Calculated properties

r2SCAN on r2SCAN+rVV10 geometries gives a C atom (in C9H24HfN3; bonded to 2 H, N and C; one of 3 alike) of the adsorbed product of the step O-H* + Hf(NEtMe)4 → O-Hf(NEtMe)3* + HNEtMe on α-cristobalite SiO2(101) with 4.9 single silanols per nm² (coverage 0.61 per nm²) (remark: the product may have lower forms) a Bader charge of C (ground state) of 0.39 e, a Bader charge of C (with the core hole, counting its charge) of -0.72 e, an adsorbate's gain of Bader electrons with the core hole (which overstates the charge transfer) of 0.09 and a range of the initial-state C 1s shifts over the like atoms (highest less lowest) of 0.24 eV.